Computed values

ordinary bond between two Si atoms close to where nitrided SiO₂ meets the (001) face of silicon, 1.2 Å into the Si from interface 1, at a site bonded to 1 N + 3 Si, Fermi level at the VBM of Si by HISS (remark: one site in one model; not checked against measurements) → formation energy from the neutral site as built (charge 0) 0.00 eV
regular Hf atom (as a self-trapping site) near the interface of amorphous HfO2 on amorphous SiO2, 1.7 Å into the amorphous HfO2 from interface 1, at a site bonded to 6 O, Fermi level at the VBM of amorphous HfO2 by HISS (remark: one site in one model; not checked against measurements) → formation energy from the neutral site as built (charge 0) 0.00 eV, formation energy from the neutral site as built (charge -1) 5.77 eV, formation energy from the neutral site as built (charge -2) 12.07 eV
normal Si-Si linkage near the interface of Si-lattice-matched strained Si₀.₅Ge₀.₅(001) with SiO₂, 1.6 Å into the Si0.5Ge0.5 from interface 1, at a site bonded to 1 Ge + 1 O + 2 Si, Fermi level at the VBM of Si0.5Ge0.5 by DFT-HSE06 (remark: one site in one model; not checked against measurements) → formation energy from the neutral site as built (charge +1) 1.39 eV, formation energy from the neutral site as built (charge 0) 0.00 eV
regular Ga atom (as a self-trapping site) near the interface of amorphous HfO2 on amorphous InGaZnO4, 6.4 Å into the amorphous InGaZnO4 from interface 1, at a site bonded to 4 O, Fermi level at the VBM of amorphous InGaZnO4 by HISS (remark: one site in one model; not checked against measurements) → formation energy from the neutral site as built (charge 0) 0.00 eV